[r2SCAN+U] Ba4MnRuO8 (Cmmm): maximum spin moment within an atomic sphere = 3.35 μB
[r²SCAN] dyscrasite (Ag3Sb) (#25): reflectance at 450 nm = 59 %, reflectance at 550 nm = 65 %, reflectance at 633 nm = 66 %, reflectance at 650 nm = 67 %
[r²SCAN] Yb4Ge3Si (#25): average Bader charge of Yb = 1.31 e, average Bader charge of Ge = -1.33 e, average Bader charge of Si = -1.24 e
[r2SCAN+rVV10] Y6PdSb2 (P-62m): shortest Y–Pd distance = 2.89 Å, shortest Y–Sb distance = 3.21 Å